Computed values

compound & system & theory & remark & result \\
\hline
uncoated RuAl(110) substrate & ordered monolayer of the thiol C8H18S (R-SH → RS* + ½ H2, R = octyl), surface density 3.99 molecules per nm², 1 in each cell & rev-vdW-DF2 & this kind of calculation missed its lab check; r2SCAN+rVV10's magnetism here may be an artefact; such changes were mostly too negative & change in work function after coating (Δφ) -1.25 eV \\
fcc copper Σ9 (114)[1-10] symmetric tilt grain boundary & pulled perpendicular to the grain boundary at 0 K, cross-sectional lattice fixed, 54 sites, minimum width 2.5 Å, boundaries spaced 12 Å, plane waves to 450 eV, strain counted from the clean bicrystal & DFT (r2SCAN) & a lower structure of the boundary may exist; the cell's two boundaries interact & length of the Cu–Cu bond that lengthens most under the load, at 0% strain 2.62 Å; radius of the largest empty sphere between nuclei at 0% strain 1.8 Å \\
Pt(111)/Pca2_1-Hf0.5Zr0.5O2(111)/Pt(111) junction in short circuit & 6 cation planes thick, ordered alloy, fcc Pt strained to fit the film, abrupt single-domain model, polarization counted from cubic fluorite, with 1 O removed for each outermost cation at its top interface, polarized toward the top interface & r2SCAN+rVV10 & not checked against measurements; an electrode reconstructed; the film became polar in the plane at an interface; an electrode reconstructed in the reference capacitor & change in electron barrier height at the top interface relative to the stoichiometric interface -1.21 eV \\
supported In cluster (5 atoms) on clean TiO2(110) in the rutile structure & best structure from the search, no reaction with the substrate & r2SCAN+rVV10 & this method missed its lab check; a larger cell may hold a lower, longer shape; depends on the slab's thickness & Eb/n relative to isolated adatoms (positive = attractive) -0.36 eV; energy to remove one atom from the cluster as an isolated adatom -0.51 eV; mean adsorption energy per atom relative to free atoms (positive = exothermic) 2.36 eV; energy required to break up into separate 3- and 2-atom clusters on the surface -0.68 eV \\